First-principles data

Compound & System & Theory & Remark & Core-level Rh 3d5/2 binding energy (from the Fermi level, calibrated to one measured line) [eV] & Core-level Rh 3d5/2 binding-energy shift (relative to the substrate's own line) [eV] \\
\hline
clean (111) surface of rhodium & surface Rh atom (bonded to 9 Rh, and to S of the adsorbate; 0.1 Å above the adsorbate-free surface's top heavy atom) beside reacted thiophene (rearranged), adsorbate coverage of 1.01 per nm² & RPBE ΔSCF on r²SCAN+rVV10 geometries & its lab check passed, but had no case like this; other products may be lower & 307.11 & -0.11 \\